GAM gives TiSi3NbC5 (space group P3m1) (+1% uniaxial strain along [0001]) a mean atomic volume of 11.7 Å^3/atom.
optPBE-vdW gives Hf5Se3S (space group Cm) a mean atomic volume of 21.1 Å^3/atom.